(100) orthorhombic W5Ag3 surface in Immm, orthorhombic, film thickness 8.3 Å / r2SCAN meta-GGA / density of states within about 0.2 eV of the Fermi level 0.766 states/eV per atom
monoclinic W2ReS3Se3 in Cm, monoclinic, isolated sheet, layer count 2 / r²SCAN+D3(BJ)-ATM / density of states within about 0.2 eV of the Fermi level 0.446 states/eV per atom